DFT results

Crystal  System  Functional  Remark  Shortest Mo–H distance between the molecule and an inhibitor (Mo in the molecule, H in the inhibitor) [Å]  Vertical distance of the precursor's Mo above the undisturbed layer's highest heavy atom [Å]  net molecular charge in the adsorbed state (Bader partitioning) [e]
bare TiN(100)  MoO2Cl2 adsorbed on a full inhibitor layer of 1-octanethiol (bound by OctSH → C8H17S* + ½ H2; 5.6 per nm²), 1.78 nm² cell  r²SCAN+rVV10  its electronic state is in doubt  2.96  3.1  -0.16
wurtzite CoO(0001) with 5.7 bridging OH per nm² (a model of cobalt's native oxide)  MoO2Cl2 adsorbed on a full inhibitor layer of butanethiol (bound by BuSH + OH* → C4H9S* + H2O; 5.7 per nm²), 1.40 nm² cell  r²SCAN+rVV10  -  3.02  2.4  -0.15